According to PBEsol, Si: silicon with 1 C, 1 F and 1 H added, and 3 Si removed, in charge state −1, structure 0e2451 has an energy relative to the starting structure of -2.73 eV.